rev-vdW-DF2 gives an adlayer of SiH on Rh(100) (1.16 nm² cell) (remark: lies above a mixture of thinner and denser layers in rev-vdW-DF2) a mean formation energy per adsorbate (2.6 per nm², against SiH4(g) and H2(g)) of -2.60 eV.